{"formula": "SnGeSi₆O₁₆", "sg": "No. 12", "xc": "PBEsol", "energy of formation [eV per atom]": -2.42}
{"formula": "Sc2InGa2N5", "sg": "Imm2", "xc": "PBE", "remark": "doubtful: it includes the strain energy of another functional's geometry", "energy of formation [eV per atom]": -0.65}